- CsTbS2 [R-3m], at 300 K: r2SCAN+rVV10 lattice thermal conductivity within one 100 nm grain (a) 3.3 W/(m K), lattice thermal conductivity within one 100 nm grain (b) 3.3 W/(m K), lattice thermal conductivity within one 100 nm grain (c) 1.8 W/(m K)
- YMg2Cu9 [P63/mmc]: DFT-r2SCAN (remark: without LO-TO splitting) highest zone-center phonon 300 cm-1
- CuAu-ordered Ga0.5Al0.5N: DFT-r2SCAN mean linear thermal expansion (200 K) 2.0 ppm/K, mean linear thermal expansion (300 K) 3.4 ppm/K, mean linear thermal expansion (400 K) 4.3 ppm/K, mean linear thermal expansion (500 K) 4.9 ppm/K, mean linear thermal expansion (700 K) 5.4 ppm/K, mean linear thermal expansion (1000 K) 5.8 ppm/K
- MnCo4Ga3 [Pmmm]: DFT-PBEsol current weighted mean free path at 300 K 13 nm, currents spin polarisation towards the majority -10 %